Simulation summary

formula  system  functional  remark  result
SiH3SiH2SiH2 adsorbed on Si-terminated tetragonal MoSi2(112) precovered with 12.1 O per nm²  1.24 nm² cell  rev-vdW-DF2  the surface itself rearranges; the layer has a lower arrangement that the search missed; may include a further rebuilding of the surface  shortest bond from adsorbate Si to surface Si 2.38 Å; d(H_ads–Si_surf), shortest 1.83 Å; largest Si-H bond length inside the adsorbate 1.56 Å; largest Si-Si bond length inside the adsorbate 2.35 Å
SiH3SiH2 adsorbed on the Si-terminated Mo3Si(110) surface  -  rev-vdW-DF2  an adsorbate has partly split  shortest bond from adsorbate Si to surface Si 2.31 Å; d(Si_ads–Mo_surf), shortest 2.50 Å; d(H_ads–Mo_surf), shortest 1.83 Å; largest Si-H bond length inside the adsorbate 1.69 Å; adsorbate Si–Si bond length 2.71 Å